RbScF4 in Cmcm | r²SCAN+rVV10 | density: 3.29 g/cm³ | energy above competing phases: 21 meV/atom | cohesive energy: 5.34 eV/atom
Mn in No. 229 | DFT-r2SCAN | shear modulus: 54 GPa | Young's modulus: 132 GPa; vs experiment: Mn (I-43m): Young's modulus 201.6 GPa (298 K); Mn (complex cubic, I-43m): shear modulus 82.6 GPa (polycrystal)